Calculated properties

At the an estimate of the branch point (r2SCAN+rVV10) level, Sr4Cd4SbAs3F4 [P4mm] shows an E_BP − E_VBM of -0.23 eV.
At the an estimate of the branch point (r2SCAN) level, CdZnOS [Pca21] shows an E_BP − E_VBM of 1.71 eV.
According to an estimate of the branch point (r2SCAN), the lead zinc tin oxide PbZn8Sn3O16 [P2] has an E_BP − E_VBM of 2.69 eV.